Crystal; Space group; Case; Functional; Work function [eV]
LaScC; Pmmn; (010) surface, 13.7 Å film; DFT (PBEsol); 2.74